When RuO2 (space group Pa-3) is calculated with optB88-vdW, the spin magnetic moment μS on the ruthenium atom is 0.00 μB.